* Nb₃NiB₇ in Cmcm, orthorhombic: DFT-r2SCAN field gradient Vzz (Ni) -2.04 ×10²¹ V/m², field gradient's asymmetry (Ni) 0.33, quadrupole coupling size (Ni) 7.98 MHz, highest NQR line (Ni) 4.06 MHz
* Cu₃S₂ in P4̄2₁m, tetragonal: DFT-r2SCAN field gradient Vzz (S) -3.40 ×10²¹ V/m², field gradient's asymmetry (S) 0.59, quadrupole coupling size (S) 5.70 MHz, highest NQR line (S) 3.01 MHz
* YMgNi₂Ga₂ in P3̄m1, trigonal: DFT-r2SCAN field gradient Vzz (Ni) 1.06 ×10²¹ V/m², field gradient's asymmetry (Ni) 0.00, quadrupole coupling size (Ni) 4.16 MHz, highest NQR line (Ni) 2.08 MHz, field gradient Vzz (Ga) 5.06 ×10²¹ V/m², field gradient's asymmetry (Ga) 0.00
* ScTiAg in P4/nmm, tetragonal: DFT-r2SCAN field gradient Vzz (Sc) 0.73 ×10²¹ V/m², field gradient's asymmetry (Sc) 0.18, quadrupole coupling size (Sc) 3.86 MHz, highest NQR line (Sc) 0.824 MHz, field gradient Vzz (Ti) 3.65 ×10²¹ V/m², field gradient's asymmetry (Ti) 0.02
* SrCd(SeO₃)₂ in P2₁/c, monoclinic: DFT-r2SCAN field gradient Vzz (Sr) 3.76 ×10²¹ V/m², field gradient's asymmetry (Sr) 0.59, quadrupole coupling size (Sr) 27.8 MHz, highest NQR line (Sr) 4.49 MHz, field gradient Vzz (Cd) 5.84 ×10²¹ V/m², field gradient's asymmetry (Cd) 0.51
* LiTlBiCl₅ in C2/c, monoclinic: r²SCAN+rVV10 field gradient Vzz (Li) 0.035 ×10²¹ V/m², field gradient's asymmetry (Li) 0.95, quadrupole coupling size (Li) 0.034 MHz, highest NQR line (Li) 0.019 MHz, field gradient Vzz (Tl) 12.5 ×10²¹ V/m², field gradient's asymmetry (Tl) 0.50
* CaPd₃Cu₈ in P3m1, trigonal: DFT-r2SCAN field gradient Vzz (Ca) 0.43 ×10²¹ V/m², field gradient's asymmetry (Ca) 0.00, quadrupole coupling size (Ca) 0.424 MHz, highest NQR line (Ca) 0.091 MHz
* Rb₂PbTh₂Te₆ in C2/m, monoclinic: r²SCAN+rVV10 field gradient Vzz (Rb) -2.40 ×10²¹ V/m², field gradient's asymmetry (Rb) 0.36, quadrupole coupling size (Rb) 7.75 MHz, highest NQR line (Rb) 3.96 MHz, field gradient Vzz (Pb) -4.81 ×10²¹ V/m², field gradient's asymmetry (Pb) 0.36
* CaIr4In2Ge4 in I-42m: DFT-r2SCAN field gradient Vzz (Ca) 1.29 ×10²¹ V/m², field gradient's asymmetry (Ca) 0.00, quadrupole coupling size (Ca) 1.27 MHz, highest NQR line (Ca) 0.273 MHz, field gradient Vzz (In) -23.7 ×10²¹ V/m², field gradient's asymmetry (In) 0.51
* Ti₆CoAs₂ in P6̄2m, hexagonal: DFT-r2SCAN field gradient Vzz (Co) 9.29 ×10²¹ V/m², field gradient's asymmetry (Co) 0.00, quadrupole coupling size (Co) 94.3 MHz, highest NQR line (Co) 20.2 MHz, field gradient Vzz (As) 0.95 ×10²¹ V/m², field gradient's asymmetry (As) 0.10
* SrCa3Ir in C2/m: DFT-r2SCAN field gradient Vzz (Sr) -4.12 ×10²¹ V/m², field gradient's asymmetry (Sr) 0.04, quadrupole coupling size (Sr) 30.4 MHz, highest NQR line (Sr) 5.06 MHz
* FePd₆Al in Cmmm, orthorhombic: DFT-r2SCAN field gradient Vzz (Fe) 3.57 ×10²¹ V/m², field gradient's asymmetry (Fe) 0.42, field gradient Vzz (Al) 1.92 ×10²¹ V/m², field gradient's asymmetry (Al) 0.17, quadrupole coupling size (Al) 6.82 MHz, highest NQR line (Al) 2.03 MHz
* SrRh₂Ge₂ in I4/mmm, tetragonal: DFT-r2SCAN field gradient Vzz (Sr) -5.18 ×10²¹ V/m², field gradient's asymmetry (Sr) 0.00, quadrupole coupling size (Sr) 38.2 MHz, highest NQR line (Sr) 6.36 MHz, field gradient Vzz (Rh) -0.80 ×10²¹ V/m², field gradient's asymmetry (Rh) 0.00
* YRhZnGe₂ in I4̄m2, tetragonal: DFT-r2SCAN field gradient Vzz (Y) 0.86 ×10²¹ V/m², field gradient's asymmetry (Y) 0.00, field gradient Vzz (Rh) -0.60 ×10²¹ V/m², field gradient's asymmetry (Rh) 0.00, field gradient Vzz (Zn) 1.15 ×10²¹ V/m², field gradient's asymmetry (Zn) 0.00
* Mg2Pb in Pnma: DFT-r2SCAN field gradient Vzz (Pb) -10.4 ×10²¹ V/m², field gradient's asymmetry (Pb) 0.82
* Sillén-type BaBiO₂Br: DFT-r2SCAN field gradient Vzz (Br) -0.54 ×10²¹ V/m², field gradient's asymmetry (Br) 0.24, quadrupole coupling size (Br) 4.04 MHz, highest NQR line (Br) 2.04 MHz
* LaNb₂Ru₂ in I4/mmm, tetragonal: DFT-r2SCAN field gradient Vzz (La) 6.11 ×10²¹ V/m², field gradient's asymmetry (La) 0.00, quadrupole coupling size (La) 30.4 MHz, highest NQR line (La) 6.52 MHz, field gradient Vzz (Nb) 10.5 ×10²¹ V/m², field gradient's asymmetry (Nb) 0.00
* TiNbIn in P6₃/mmc, hexagonal: DFT-r2SCAN field gradient Vzz (Ti) 2.90 ×10²¹ V/m², field gradient's asymmetry (Ti) 0.00, quadrupole coupling size (Ti) 17.3 MHz, highest NQR line (Ti) 3.71 MHz, field gradient Vzz (Nb) 0.96 ×10²¹ V/m², field gradient's asymmetry (Nb) 0.00
* TeF₄ in C2/c, monoclinic: r²SCAN+rVV10 field gradient Vzz (Te) -44.9 ×10²¹ V/m², field gradient's asymmetry (Te) 0.31
* Al₅O₆(BO₃) in Cmc2₁, orthorhombic: DFT-r2SCAN field gradient Vzz (B) 2.54 ×10²¹ V/m², field gradient's asymmetry (B) 0.10, quadrupole coupling size (B) 2.50 MHz, highest NQR line (B) 1.25 MHz
* BaVF5 in P212121: r²SCAN+U field gradient Vzz (Ba) 2.71 ×10²¹ V/m², field gradient's asymmetry (Ba) 0.72, quadrupole coupling size (Ba) 15.5 MHz, highest NQR line (Ba) 8.38 MHz, field gradient Vzz (V) -8.53 ×10²¹ V/m², field gradient's asymmetry (V) 0.38
* BiCrSe₂ in R3̄m, rhombohedral: r²SCAN+rVV10 field gradient Vzz (Bi) 57.2 ×10²¹ V/m², field gradient's asymmetry (Bi) 0.00, quadrupole coupling size (Bi) 583 MHz, highest NQR line (Bi) 97.2 MHz, field gradient Vzz (Cr) 1.10 ×10²¹ V/m², field gradient's asymmetry (Cr) 0.00
* KSb(SO₄)₂ in P2₁/c, monoclinic: DFT-r2SCAN field gradient Vzz (K) -1.34 ×10²¹ V/m², field gradient's asymmetry (K) 0.76, quadrupole coupling size (K) 1.95 MHz, highest NQR line (K) 1.07 MHz, field gradient Vzz (Sb) -29.5 ×10²¹ V/m², field gradient's asymmetry (Sb) 0.08
* C₇H₁₂Cl₃NO₄S in P1̄, triclinic: r²SCAN+rVV10 field gradient Vzz (N) 2.76 ×10²¹ V/m², field gradient's asymmetry (N) 0.29, quadrupole coupling size (N) 1.36 MHz, highest NQR line (N) 1.12 MHz, field gradient Vzz (S) -26.7 ×10²¹ V/m², field gradient's asymmetry (S) 0.62